DFT-r2SCAN gives an O atom (bonded to 3 Ga at 1.87 to 1.96 Å) in amorphous InGaZnO_x (In/Ga/Zn molar ratio 1/2/1) (pristine structure from quench run 1) (remark: such values missed their lab check; a learned potential made the glass) a NQCC C_Q for ¹⁷O of 4.32 MHz and a quadrupolar asymmetry of 0.24.
transition-state theory on ωB97M-V//r2SCAN+rVV10 gives the reaction C4H12NOSi* + H2 → C4H13NOSi + H* at a full inhibitor layer of bis(dimethylamino)dimethylsilane (bound by SiMe2(NMe2)2 + H* → SiC4H12N* + C2H7N; 3.1 per nm²) on amorphous Ta2O5 with 4.7 OH per nm² (1.27 nm² cell, gas at 10 Pa) (remark: r2SCAN+rVV10 missed its lab check on layers' densities and losses; an unconfirmed saddle; one patch of a glass that a learned potential made; the slab has a lower form; with estimated vibrations) an Arrhenius activation energy of the reaction from the adsorbed state at 250 °C of 1.75 eV, a log k (base 10, k in s⁻¹) for the surface reaction from the adsorbed state at 250 °C of -6.6, a lg(k_rev/s⁻¹), T = 250 °C of 11.6 and a log10 γ (γ = reaction probability per collision) at 250 °C of -19.7.